Computed values

Within r²SCAN+rVV10 with HSE06 band edges, the SrN₂O₆(110)/CuGaS₂(110) heterointerface is found to have a VBO (SrN₂O₆ − CuGaS₂) of -4.15 eV and a CBO (SrN₂O₆ − CuGaS₂) of -0.552 eV. Within r²SCAN+rVV10 with HSE06 band edges, P-4m2 InGaP2(100) [zincblende (110)] on Pm-3m BaSnO3(100), fit 2 is found to have a VBO (InGaP₂ − BaSnO₃) of 2.21 eV and a CBO (InGaP₂ − BaSnO₃) of 1.41 eV. the triclinic HfZrO₄(001) [baddeleyite (001)]/BiOF(001) heterointerface was studied in r²SCAN+rVV10 with HSE06 band edges, where its VBO (HfZrO₄ − BiOF) equals 0.365 eV and its CBO (HfZrO₄ − BiOF) equals 1.53 eV. the SrAgP(101̄2)/NaN₃(011̄2) heterointerface was studied in r²SCAN+rVV10 with HSE06 band edges, where its VBO (SrAgP − NaN₃) equals 3.37 eV and its CBO (SrAgP − NaN₃) equals -0.920 eV. Fm-3m CaO(100) on R-3 CaSnF6(11-20) was studied in r²SCAN+rVV10 with HSE06 band edges, where its VBO (CaO − CaSnF₆) equals 4.67 eV and its CBO (CaO − CaSnF₆) equals 2.01 eV. the ZnO(0001)A/AgScSe₂(101̄0) heterointerface was studied in r²SCAN+rVV10 with HSE06 band edges, where its VBO (ZnO − AgScSe₂) equals -1.91 eV and its CBO (ZnO − AgScSe₂) equals -0.737 eV. Within r²SCAN+rVV10 with HSE06 band edges, the SrO(100)/t-ZrO₂(100) heterointerface, coincidence cell 4 is found to have a VBO (SrO − ZrO₂) of 0.568 eV and a CBO (SrO − ZrO₂) of -0.350 eV. Within r²SCAN+rVV10 with HSE06 band edges, the In₅Cl₉(101̄1)/HfGeO₄(112) heterointerface is found to have a VBO (In₅Cl₉ − HfGeO₄) of 1.45 eV and a CBO (In₅Cl₉ − HfGeO₄) of -1.11 eV. Within r²SCAN+rVV10 with HSE06 band edges, P-3m1 Sm2O2S(01-11) on Cmc21 Bi2SiO5(100) (remark: 4f levels left out) is found to have a VBO (Sm₂O₂S − Bi₂SiO₅) of 0.957 eV and a CBO (Sm₂O₂S − Bi₂SiO₅) of 1.15 eV. Within r²SCAN+rVV10 with HSE06 band edges, the Na₂S(111)/Ge(110) heterointerface, coincidence cell 2 is found to have a VBO (Na₂S − Ge) of -0.963 eV and a CBO (Na₂S − Ge) of 1.95 eV. Within r²SCAN+rVV10 with HSE06 band edges, the InAs(110)/t-HfO₂(001) heterointerface, coincidence cell 2 is found to have a VBO (InAs − HfO₂) of 3.56 eV and a CBO (InAs − HfO₂) of -2.46 eV. the BeSe(110)/TaRuSb(110) heterointerface was studied in r²SCAN+rVV10 with HSE06 band edges, where its VBO (BeSe − TaRuSb) equals -1.10 eV and its CBO (BeSe − TaRuSb) equals 0.984 eV. Within r²SCAN+rVV10 with HSE06 band edges, the CuGaO₂(011̄2)/cubic BN(110) heterointerface is found to have a VBO (CuGaO₂ − BN) of 1.86 eV and a CBO (CuGaO₂ − BN) of -1.49 eV. Within r²SCAN+rVV10 with HSE06 band edges, P-62m SrAs(10-10) on F-43m ZnTe(110) is found to have a VBO (SrAs − ZnTe) of 0.791 eV and a CBO (SrAs − ZnTe) of -0.672 eV. R-3m LiRhO2(0001) on I-42d CuAlS2(101) was studied in r²SCAN+rVV10 with HSE06 band edges, where its VBO (LiRhO₂ − CuAlS₂) equals 0.962 eV and its CBO (LiRhO₂ − CuAlS₂) equals 1.21 eV. the AlInAs₂(100) [zincblende (110)]/IrAs₃(110) heterointerface was studied in r²SCAN+rVV10 with HSE06 band edges, where its VBO (AlInAs₂ − IrAs₃) equals -1.10 eV and its CBO (AlInAs₂ − IrAs₃) equals -0.434 eV. Within r²SCAN+rVV10 with HSE06 band edges, Pbam Pb3O4(100) on R-3m SrCN2(01-12) is found to have a VBO (Pb₃O₄ − SrCN₂) of -0.537 eV and a CBO (Pb₃O₄ − SrCN₂) of -3.20 eV. Within r²SCAN+rVV10 with HSE06 band edges, the SrNb₂O₆(010)/Cu₂SiSe₃(010) heterointerface is found to have a VBO (SrNb₂O₆ − Cu₂SiSe₃) of -3.04 eV and a CBO (SrNb₂O₆ − Cu₂SiSe₃) of 0.0608 eV. P42/mnm RuIn3(001) on Fm-3m CaO(100) was studied in r²SCAN+rVV10 with HSE06 band edges, where its VBO (RuIn₃ − CaO) equals 2.54 eV and its CBO (RuIn₃ − CaO) equals -2.22 eV. Within r²SCAN+rVV10 with HSE06 band edges, the BiInO₃(110)/ZnTe(100) heterointerface, coincidence cell 2 is found to have a VBO (BiInO₃ − ZnTe) of -2.21 eV and a CBO (BiInO₃ − ZnTe) of -0.404 eV. Within r²SCAN+rVV10 with HSE06 band edges, the SrY₂O₄(001)/Ca₂SnO₄(101) heterointerface is found to have a VBO (SrY₂O₄ − Ca₂SnO₄) of 0.415 eV and a CBO (SrY₂O₄ − Ca₂SnO₄) of 1.24 eV. the SrBi₂Ta₂O₉(100)/GaP(100) heterointerface was studied in r²SCAN+rVV10 with HSE06 band edges, where its VBO (SrBi₂Ta₂O₉ − GaP) equals -2.32 eV and its CBO (SrBi₂Ta₂O₉ − GaP) equals -0.793 eV. Within r²SCAN+rVV10 with HSE06 band edges, the AlGaN₂(010) [wurtzite (10-10)]/hexagonal MoTe₂(0001) heterointerface is found to have a VBO (AlGaN₂ − MoTe₂) of -1.60 eV and a CBO (AlGaN₂ − MoTe₂) of 1.58 eV. Within r²SCAN+rVV10 with HSE06 band edges, the ferroelectric orthorhombic HfO₂(100)/CaMoO₄(001) heterointerface is found to have a VBO (HfO₂ − CaMoO₄) of 0.373 eV and a CBO (HfO₂ − CaMoO₄) of 1.59 eV. the Lu₂O₃(110)/BeSe(110) heterointerface was studied in r²SCAN+rVV10 with HSE06 band edges, where its VBO (Lu₂O₃ − BeSe) equals -2.63 eV and its CBO (Lu₂O₃ − BeSe) equals -0.253 eV. Within r²SCAN+rVV10 with HSE06 band edges, the BeTe(110)/BaO(100) heterointerface is found to have a VBO (BeTe − BaO) of -1.03 eV and a CBO (BeTe − BaO) of -1.87 eV. Within r²SCAN+rVV10 with HSE06 band edges, the La₂O₂Se(0001)/Ta₃N₅(001) heterointerface, coincidence cell 2 is found to have a VBO (La₂O₂Se − Ta₃N₅) of -0.125 eV and a CBO (La₂O₂Se − Ta₃N₅) of 0.901 eV. Within r²SCAN+rVV10 with HSE06 band edges, the SiO₂(101) (P4₁2₁2)/Ag₂BaSnSe₄(010) heterointerface is found to have a VBO (SiO₂ − Ag₂BaSnSe₄) of -4.46 eV and a CBO (SiO₂ − Ag₂BaSnSe₄) of 2.22 eV. Within r²SCAN+rVV10 with HSE06 band edges, Fm-3m GeTe(100) on Fm-3m MgO(100) is found to have a VBO (GeTe − MgO) of 1.88 eV and a CBO (GeTe − MgO) of -4.53 eV. the RbPrSe₂(0001)/hexagonal BN(0001) heterointerface was studied in r²SCAN+rVV10 with HSE06 band edges (remark: 4f levels left out), where its VBO (RbPrSe₂ − BN) equals 4.36 eV and its CBO (RbPrSe₂ − BN) equals 1.35 eV. the ZnO(101̄0)/hexagonal GaN(101̄0) heterointerface was studied in r²SCAN+rVV10 with HSE06 band edges, where its VBO (ZnO − GaN) equals -0.740 eV and its CBO (ZnO − GaN) equals -1.42 eV. When the interface of GaN with ZnO is measured, the valence band offset is 0.8 eV (GaN's edge is the higher) and the conduction band offset is 0.7 eV (GaN's edge is the higher, film, sputtered ZnO, XPS). the InTaO₄(110)/ferroelectric orthorhombic HfO₂(110) heterointerface, coincidence cell 3 was studied in r²SCAN+rVV10 with HSE06 band edges, where its VBO (InTaO₄ − HfO₂) equals -0.335 eV and its CBO (InTaO₄ − HfO₂) equals -1.02 eV.